{"formula": "C10H4Sb2S2", "sg": "P21/c", "xc": "r²SCAN+D3(BJ)", "mean distance from the Sb site to its 2 nearest neighbours [Å]": 2.090}